Q: What does DFT (PBEsol) give for titanium platinum copper oxide (Ti3Pt2CuO) (space group Fd-3m)?
A: The shear modulus is 87 GPa and the Young's modulus is 230 GPa.

Task: estimate the DFT (r2SCAN) result for copper tantalum oxide (CuTa2O6) (space group P2_1/c).
Answer: shear modulus 79 GPa and Young's modulus 208 GPa

Task: estimate the r2SCAN+U result for LiIrMo3O8 (space group P63mc).
Answer: shear modulus 94 GPa and Young's modulus 243 GPa

Task: estimate the DFT (r2SCAN) result for magnesium beryllium aluminum boride (MgBeAl3B7) (space group P-6m2).
Answer: shear modulus 105 GPa and Young's modulus 263 GPa

Q: What does r2SCAN+U give for calcium copper oxide (CaCuO2) (space group Cmcm)?
A: The shear modulus is 57 GPa and the Young's modulus is 149 GPa.

Q: What does DFT (r2SCAN) give for rhenium hydride (Re3H) (space group P-3m1)?
A: The shear modulus is 201 GPa and the Young's modulus is 510 GPa.

Q: What does DFT (r2SCAN) give for technetium carbide (TcC) (space group I4_1md)?
A: The shear modulus is 228 GPa and the Young's modulus is 571 GPa.

Task: estimate the r2SCAN+rVV10 result for AcBi2 (space group C2/m).
Answer: shear modulus 22 GPa and Young's modulus 57 GPa

Task: estimate the DFT (r2SCAN) result for Ta3Re intermetallic (space group Immm).
Answer: shear modulus 97 GPa and Young's modulus 256 GPa

Task: estimate the r2SCAN+U result for BaFe2O4 (space group P21/c).
Answer: shear modulus 28 GPa and Young's modulus 75 GPa

Task: estimate the DFT (r2SCAN) result for Sr2SiO4 (space group Pna2_1).
Answer: shear modulus 49 GPa and Young's modulus 125 GPa

Task: estimate the r2SCAN+rVV10 result for scheelite-type YVO4 (space group I41/a).
Answer: shear modulus 66 GPa and Young's modulus 173 GPa
Measurements on YVO4 (I41/amd) find a Young's modulus of 133 GPa.